Task: estimate the HSE06 hybrid DFT result for Sn₃O₂F₂ in C2/c, No. 15.
Answer: calculated electronic band gap 1.31 eV